{"compound": "cubic AlRu2Nb", "space_group": "Fm-3m", "system": "vanadium substitutional on ruthenium, 1-in-16 replacement", "method": "r2SCAN", "a-axis length [Å]": 6.162, "average distance from the impurity site to the 8 nearest atoms [Å]": 2.689, "ΔV/V (per-atom volumes) [%]": 0.394}
{"compound": "SiP", "space_group": "P-3m1", "system": "neutral Si interstitial, 36-atom cell, P-rich", "method": "rVV10", "E_f [eV]": 3.12}
{"compound": "monoclinic RuK2F2Cl4", "space_group": "C2/m", "system": "neutral V_Ru, simulation box of 36 atoms", "method": "r2SCAN", "max. displacement of host atoms [Å]": 1.094}
{"compound": "triclinic Sn3CuAu", "space_group": "P-1", "method": "HSEsol", "average DOS within approximately ±0.4 eV of the Fermi level [states/eV per atom]": 0.370}
{"compound": "Y6MoO12", "space_group": "R-3", "method": "MGGAC", "calculated maximum gap around the Fermi energy [eV]": 2.896, "calculated highest occupied to lowest unoccupied eigenvalue gap [eV]": 2.896}
{"compound": "rhombohedral ordered HgSi0.5Ge0.5O3", "space_group": "R-3", "method": "PBEsol", "average electron effective mass [m_0]": 0.16}
{"compound": "monoclinic Ni4Co", "space_group": "C2/m", "system": "(100) surface, 7.1 Å thick film", "method": "PBEsol+DMFT", "calculated energy gap [eV]": 0.00}
{"compound": "CsNaPbF6", "space_group": "P312", "system": "In substituting for Pb, 25% In", "method": "PBEsol", "total spin moment m_s of the cell [μ_B]": 1, "maximum site-projected spin moment [μ_B]": 0.148}